{"compound": "Ti8O5N3F8", "space_group": "P4/mmm", "method": "r2SCAN", "volume [Å³/atom]": 11}
{"compound": "MgAlRhO4", "space_group": "Imma", "method": "r2SCAN", "volume [Å³/atom]": 10}